bare β-Si$_3$N$_4$ (0001) surface, C atom (in C11H22HfN3; bonded to H, 2 C and Hf; one of 4 alike) of reacted HfCp(NMe2)3 (split into C11H22HfN3 (on N and Si) and H (on N)), surface coverage 0.67 nm⁻² | r2SCAN ΔSCF on r2SCAN+rVV10 geometries (remark: not checked against measurements; the surface is metastable, as it has a lower form; other products may be lower) | core-level C 1s binding-energy shift (relative to C bonded to H, 2 C and Hf in gaseous HfCp(NMe2)3) 0.33 eV | initial-state part of the C 1s shift (relative to C bonded to H, 2 C and Hf in gaseous HfCp(NMe2)3) 1.42 eV | final-state (screening) part of the C 1s shift (relative to C bonded to H, 2 C and Hf in gaseous HfCp(NMe2)3) -1.09 eV
uncovered, distorted (100) face of TaN in its cubic phase, C atom (bonded to H and 2 C, and to Ta of the surface; C-C 1.47 to 1.57 Å, C-surface Ta 2.28 Å) of intact adsorbed MgCp2, surface coverage 0.65 nm⁻² | PBEsol ΔSCF on r2SCAN+rVV10 geometries (remark: not checked against measurements; the thin slab distorts; the surface is metastable, as it has a lower form; partly dissociated, with a bond stretched by over 18%; the slab is probably too thin, so it may be 0.4 eV off) | core-level C 1s binding-energy shift (relative to C bonded to H, 2 C and Mg in gaseous MgCp2, after adding the adsorbate-free surface's work function) -2.52 eV
hydroxylated bixbyite In2O3(111), with 3.4 bridging OH per nm², C atom (in C4H10Ga; bonded to 2 H, C and Ga; C-C 1.53 Å, C-Ga 1.97 Å) of the adsorbed product of the step O-H* + GaEt3 → O-GaEt2* + C2H6, coverage 0.56 per nm² | PBEsol ΔSCF on r2SCAN+rVV10 geometries (remark: not checked against measurements; the product may have lower forms) | core-level C 1s binding-energy shift (relative to C bonded to 2 H, C and Ga in gaseous GaEt3) -1.74 eV
bare β-Ga$_2$O$_3$ (010) surface, C atom (bonded to 3 H and N; one of 2 alike) of intact adsorbed SiMe3(NMe2), surface coverage 0.73 nm⁻² | r2SCAN ΔSCF on r2SCAN+rVV10 geometries (remark: not checked against measurements; the surface is metastable, as it has a lower form) | core-level C 1s binding-energy shift (relative to C bonded to 3 H and N in gaseous SiMe3(NMe2)) 0.44 eV | initial-state part of the C 1s shift (relative to C bonded to 3 H and N in gaseous SiMe3(NMe2)) 1.60 eV | final-state (screening) part of the C 1s shift (relative to C bonded to 3 H and N in gaseous SiMe3(NMe2)) -1.16 eV
clean Al(111) surface, C atom (in C3H9Pt; bonded to 3 H and Pt; C-Pt 2.20 Å) of reacted Pt(MeCp)Me3 (split into C3H9Pt (on Al) and C6H7 (on Al)), surface coverage 0.91 nm⁻² | r2SCAN ΔSCF on r2SCAN+rVV10 geometries (remark: not checked against measurements; other products may be lower) | core-level C 1s binding-energy shift (relative to C bonded to 3 H and Pt in gaseous Pt(MeCp)Me3, after adding the adsorbate-free surface's work function) -1.37 eV | initial-state part of the C 1s shift (relative to C bonded to 3 H and Pt in gaseous Pt(MeCp)Me3, after adding the adsorbate-free surface's work function) 0.88 eV | final-state (screening) part of the C 1s shift (relative to C bonded to 3 H and Pt in gaseous Pt(MeCp)Me3, after adding the adsorbate-free surface's work function) -2.25 eV
germanium (100) surface (2×1) whose dimers each carry one hydrogen atom and one OH group, with all the groups on the same side of the row, C atom (in C11H24HfN3; bonded to 3 H and N; one of 6 alike) of reacted HfCp(NMe2)3 (turned into C11H24HfN3 (with H from the slab, on O)), surface coverage 0.78 nm⁻² | HSE06 ΔSCF on r2SCAN+rVV10 geometries (remark: not checked against measurements; other products may be lower) | core-level C 1s binding-energy shift (relative to C bonded to 3 H and N in gaseous HfCp(NMe2)3) -0.70 eV
Ru(0001), with a full layer of H in fcc hollows, C atom (in a molecule with no bond to the surface; bonded to 3 H and Si; one of 3 alike) of intact adsorbed trimethyl(pyrrolidino)silane, coverage 0.99 per nm² | RPBE ΔSCF on r2SCAN+rVV10 geometries (remark: not checked against measurements; the hole is probably overscreened in this small cell) | core-level C 1s binding-energy shift (relative to C bonded to 3 H and Si in gaseous SiMe3(NC4H8), after adding the adsorbate-free surface's work function) -0.86 eV
clean Si(111)(2×2), adatom–rest-atom model, C atom (in CH3AlCl; bonded to 3 H and Al) of reacted AlMe2Cl (split into CH3AlCl (on Si) and CH3 (on Si)), surface coverage 0.65 nm⁻² | r2SCAN ΔSCF on r2SCAN+rVV10 geometries (remark: not checked against measurements; the real surface's full reconstruction is left out; other products may be lower) | core-level C 1s binding-energy shift (relative to C bonded to 3 H and Al in gaseous AlMe2Cl) -1.39 eV | initial-state part of the C 1s shift (relative to C bonded to 3 H and Al in gaseous AlMe2Cl) 0.30 eV | final-state (screening) part of the C 1s shift (relative to C bonded to 3 H and Al in gaseous AlMe2Cl) -1.69 eV
hydroxylated α-cristobalite SiO$_2$(101) (single silanols, 4.9 OH/nm²), C atom (in C2H7O3Si; bonded to 3 H and Si; one of 2 alike) of the adsorbed product of the step O-SiHMe2* + O3 → O-SiMe2(OOOH)* (earlier: SiH2Me2 binds at O-H and loses H as H2), surface coverage 0.61 nm⁻² | HSE06 ΔSCF on r2SCAN+rVV10 geometries (remark: not checked against measurements; the product may have lower forms) | core-level C 1s binding-energy shift (relative to C bonded to 3 H and Si in gaseous SiH2Me2) -0.40 eV
bare MgO(100), C atom (bonded to 3 H and C; one of 8 alike) of intact adsorbed Ti(OiPr)4, coverage 0.57 per nm² | HSE06 ΔSCF on r2SCAN+rVV10 geometries (remark: not checked against measurements) | core-level C 1s binding-energy shift (relative to C bonded to 3 H and C in gaseous Ti(OiPr)4) -0.74 eV
amorphous HfO$_2$ bearing 6.7 OH groups per square nanometer, C atom (bonded to H and 2 C; one of 3 alike) of intact adsorbed pyridine, surface coverage 0.84 nm⁻² | HSE06 ΔSCF on r2SCAN+rVV10 geometries (remark: not checked against measurements; one small patch, and a learned potential made the glass) | core-level C 1s binding-energy shift (relative to C bonded to H and 2 C in gaseous pyridine, a mean over 3 such atoms) -0.81 eV
pristine ($\bar{1}$11) facet of m-ZrO$_2$, C atom (bonded to 3 H and C; one of 2 alike) of intact adsorbed ZnEt2, surface coverage 0.75 nm⁻² | HSE06 ΔSCF on r2SCAN+rVV10 geometries (remark: not checked against measurements) | core-level C 1s binding-energy shift (relative to C bonded to 3 H and C in gaseous ZnEt2) -0.65 eV
hydroxyl-terminated wurtzite ZnO(0001) with bridging OH at a surface density of 5.6 nm⁻², C atom (in C4H10AlO; bonded to H, O and 2 C) of the adsorbed product of the step O-H* + AlMe2(OiPr) → O-AlMe(OiPr)* + CH4, surface coverage 0.92 nm⁻² | HSE06 ΔSCF on r2SCAN+rVV10 geometries (remark: not checked against measurements; the slab has an unscreened polarization field; the product may have lower forms) | core-level C 1s binding-energy shift (relative to C bonded to H, O and 2 C in gaseous AlMe2(OiPr)) -2.08 eV
hydroxylated α-Al2O3(0001), with 15.3 bridging OH per nm², C atom (in a molecule with no bond to the surface; bonded to 4 C) of intact adsorbed dicobalt hexacarbonyl tert-butylacetylene, coverage 0.73 per nm² | PBEsol ΔSCF on r2SCAN+rVV10 geometries (remark: not checked against measurements) | core-level C 1s binding-energy shift (relative to C bonded to 4 C in gaseous CCTBA) -0.91 eV
bare Ir(111), C atom (in C4H12N2Ti; bonded to 3 H and N; one of 4 alike) of the adsorbed product of the step Ti(NMe2)3* → Ti(NMe2)2* + NMe2* (earlier: Ti(NMe2)4 dissociates at its bond to NMe2), coverage 0.98 per nm² | r2SCAN ΔSCF on r2SCAN+rVV10 geometries (remark: not checked against measurements; the product may have lower forms) | core-level C 1s binding-energy shift (relative to C bonded to 3 H and N in gaseous Ti(NMe2)4, a mean over 8 such atoms, after adding the adsorbate-free surface's work function) 0.04 eV | initial-state part of the C 1s shift (relative to C bonded to 3 H and N in gaseous Ti(NMe2)4, a mean over 8 such atoms, after adding the adsorbate-free surface's work function) 2.14 eV | final-state (screening) part of the C 1s shift (relative to C bonded to 3 H and N in gaseous Ti(NMe2)4, a mean over 8 such atoms, after adding the adsorbate-free surface's work function) -2.10 eV
amorphous InGaZnO$_4$ bearing 6.9 OH groups per square nanometer, C atom (bonded to 3 H and In; C-In 2.20 Å) of intact adsorbed (3-dimethylaminopropyl)dimethylindium, surface coverage 0.86 nm⁻² | PBEsol ΔSCF on r2SCAN+rVV10 geometries (remark: not checked against measurements; one small patch, and a learned potential made the glass; the surface is metastable, as it has a lower form; partly dissociated, with a bond stretched by over 18%; a bond of the surface opens) | core-level C 1s binding-energy shift (relative to C bonded to 3 H and In in gaseous InMe2(dmp)) -0.46 eV
bare Cu$_2$O (111) substrate, C atom (in C2H6Ga; bonded to 3 H and Ga; one of 2 alike) of reacted GaMe3 (split into C2H6Ga (on O) and CH3O (with O from the slab, with no bond to the surface)), surface coverage 0.81 nm⁻² | r2SCAN ΔSCF on r2SCAN+rVV10 geometries (remark: not checked against measurements; another termination may be more stable; the surface is metastable, as it has a lower form; includes a rearrangement of the slab; other products may be lower) | core-level C 1s binding-energy shift (relative to C bonded to 3 H and Ga in gaseous GaMe3) -0.87 eV | initial-state part of the C 1s shift (relative to C bonded to 3 H and Ga in gaseous GaMe3) 0.55 eV | final-state (screening) part of the C 1s shift (relative to C bonded to 3 H and Ga in gaseous GaMe3) -1.42 eV
4H-SiC, silicon–chlorine complex ($\mathrm{Si_{C}}$–$\mathrm{Cl_{C}}$), 4H polytype, charge +3, on the C site with 4 Si at 1.89 Å, atom: C with 4 Si at 1.82 to 1.91 Å, 3.2 Å from the defect | PBEsol ΔSCF on r2SCAN geometries (remark: such values missed their lab check) | core-level C 1s binding-energy shift (relative to the same site in the perfect crystal) 1.35 eV | core-level C 1s binding-energy shift (relative to the mean over C's sites in the perfect crystal) 1.32 eV
clean Ti(0001) surface, C atom (in C4H10NSi; bonded to 3 H and N; one of 2 alike) of reacted SiMe2(NMe2)2 (split into C4H10NSi (on Ti), 2 × H (on Ti) and C2H6N (on Ti)), surface coverage 0.84 nm⁻² | PBEsol ΔSCF on r2SCAN+rVV10 geometries (remark: not checked against measurements; other products may be lower; the hole is probably overscreened in this small cell; a charge-transfer final state, so the main line may lie higher) | core-level C 1s binding-energy shift (relative to C bonded to 3 H and N in gaseous SiMe2(NMe2)2, after adding the adsorbate-free surface's work function) -0.49 eV
bare TiN(100), C atom (bonded to 3 H and Zn; one of 2 alike) of intact adsorbed ZnMe2, coverage 0.86 per nm² | PBEsol ΔSCF on r2SCAN+rVV10 geometries (remark: not checked against measurements; the hole is probably overscreened in this small cell) | core-level C 1s binding-energy shift (relative to C bonded to 3 H and Zn in gaseous ZnMe2, after adding the adsorbate-free surface's work function) -2.36 eV
hydroxyl-covered anatase TiO$_2$(001) with a terminal OH density of 4.7 × 10¹⁴ cm⁻², C atom (in C6H15O3Ti; bonded to H, O and 2 C; one of 2 alike) of the adsorbed product of the step O-Ti(OiPr)3* + H2O → O-Ti(OH)(OiPr)2* + iPrOH (earlier: Ti(OiPr)4 binds at O-H and loses OiPr as iPrOH), surface coverage 0.78 nm⁻² | PBEsol ΔSCF on r2SCAN+rVV10 geometries (remark: not checked against measurements; the real surface's full reconstruction is left out; the product may have lower forms) | core-level C 1s binding-energy shift (relative to C bonded to H, O and 2 C in gaseous Ti(OiPr)4) -0.27 eV
amorphous Si$_2$N$_2$O with surface densities of 1.7 NH$_2$, 3.4 OH and 3.4 NH per nm², C atom (in CF2; bonded to 2 F, and to N and Si of the surface) of reacted CF2 (inserted into a surface Si-N bond), surface coverage 0.85 nm⁻² | PBEsol ΔSCF on r2SCAN+rVV10 geometries (remark: not checked against measurements; one small patch, and a learned potential made the glass; the surface is metastable, as it has a lower form; other products may be lower) | core-level C 1s binding-energy shift (relative to C bonded to 2 F in gaseous CF2) -4.26 eV
clean Pd(111) surface, C atom (bonded to 2 H, C and S) of intact adsorbed EtSH, surface coverage 0.95 nm⁻² | RPBE ΔSCF on r2SCAN+rVV10 geometries (remark: not checked against measurements) | core-level C 1s binding-energy shift (relative to C bonded to 2 H, C and S in gaseous EtSH, after adding the adsorbate-free surface's work function) -1.46 eV
bare Cu(111), C atom (bonded to O and Co, and to Cu of the surface; one of 4 alike) of intact adsorbed dicobalt hexacarbonyl tert-butylacetylene, coverage 0.67 per nm² | PBEsol ΔSCF on r2SCAN+rVV10 geometries (remark: not checked against measurements; partly dissociated, with a bond stretched by over 18%) | core-level C 1s binding-energy shift (relative to C bonded to O and Co in gaseous CCTBA, a mean over 6 such atoms, after adding the adsorbate-free surface's work function) -2.31 eV
clean NiSi(010) surface (indexed in Pnma with b as the shortest axis), C atom (in C2H6N; bonded to 3 H and N; one of 2 alike) of reacted Ta(NMe2)5 (split into C8H24N4Ta (on Ni and Si) and C2H6N (on Ni and Si)), surface coverage 0.44 nm⁻² | RPBE ΔSCF on r2SCAN+rVV10 geometries (remark: not checked against measurements; the thin slab distorts; the surface is metastable, as it has a lower form; other products may be lower) | core-level C 1s binding-energy shift (relative to C bonded to 3 H and N in gaseous Ta(NMe2)5, after adding the adsorbate-free surface's work function) -0.34 eV
O-covered Mo(110) (0.50 ML, threefold sites, 2×1), C atom (in CH3; bonded to 3 H, and to 3 Mo of the surface) of the adsorbed product of the step InMe3 → InMe2* + Me*, surface coverage 0.89 nm⁻² | PBEsol ΔSCF on r2SCAN+rVV10 geometries (remark: not checked against measurements; the product may have lower forms) | core-level C 1s binding-energy shift (relative to C bonded to 3 H and In in gaseous InMe3, after adding the adsorbate-free surface's work function) -0.37 eV
SiO$_2$ layer on the 4H-SiC(11$\bar{2}$0) surface, C atom (bonded to 4 Si at 1.84 to 1.91 Å; bonded to the added Si; 2.3 Å into the 4H-SiC from the interface) at Si on C's site (charge +4; 2.4 Å into the 4H-SiC from the interface) in a stack | HSE06 ΔSCF (remark: atoms' shifts narrowly missed their lab check; one small model of the interface; includes a wider rearrangement of the stack; atoms move off their sites; not converged with the cell's size) | core-level C 1s binding-energy shift (relative to the same atom without the defect) 1.80 eV
bare Pt(111), C atom (in CH3In; bonded to 3 H and In) of reacted InMe3 (split into CH3In (on Pt) and 2 × CH3 (on Pt)), coverage 0.94 per nm² | RPBE ΔSCF on r2SCAN+rVV10 geometries (remark: not checked against measurements; other products may be lower; a charge-transfer final state, so the main line may lie higher) | core-level C 1s binding-energy shift (relative to C bonded to 3 H and In in gaseous InMe3, after adding the adsorbate-free surface's work function) -0.07 eV
bare Si0.5Ge0.5(100), with buckled dimers (p(2×2)), C atom (in C8H13Pt; bonded to 3 H and C) of reacted Pt(MeCp)Me3 (split into C8H13Pt (on Ge and Si) and CH3 (on Si)), coverage 0.82 per nm² | HSE06 ΔSCF on r2SCAN+rVV10 geometries (remark: not checked against measurements; one random arrangement of the alloy; other products may be lower) | core-level C 1s binding-energy shift (relative to C bonded to 3 H and C in gaseous Pt(MeCp)Me3) -0.50 eV
clean W(110) surface, C atom (in CH3; bonded to 3 H, and to 3 W of the surface) of the adsorbed product of the step NMe2* → NMe* + CH3* (earlier: NMe2 is adsorbed alone), surface coverage 0.88 nm⁻² | RPBE ΔSCF on r2SCAN+rVV10 geometries (remark: not checked against measurements; the product may have lower forms) | core-level C 1s binding-energy shift (relative to C bonded to 3 H and N in gaseous HNMe2, after adding the adsorbate-free surface's work function) -2.14 eV
bare GaAs (110) substrate, C atom (bonded to H, 2 C and Zr; one of 5 alike) of intact adsorbed ZrCp(NMe2)3, surface coverage 0.74 nm⁻² | PBEsol ΔSCF on r2SCAN+rVV10 geometries (remark: not checked against measurements) | core-level C 1s binding-energy shift (relative to C bonded to H, 2 C and Zr in gaseous ZrCp(NMe2)3) -0.16 eV
bare (001) surface of C54-TiSi$_2$, C atom (in C9H17N2Zr; bonded to 3 H and N; one of 4 alike) of reacted ZrCp(NMe2)3 (split into C9H17N2Zr (on Si and Ti) and C2H6N (on Ti)), surface coverage 0.64 nm⁻² | RPBE ΔSCF on r2SCAN+rVV10 geometries (remark: not checked against measurements; the thin slab distorts; the surface is metastable, as it has a lower form; other products may be lower) | core-level C 1s binding-energy shift (relative to C bonded to 3 H and N in gaseous ZrCp(NMe2)3, after adding the adsorbate-free surface's work function) -1.59 eV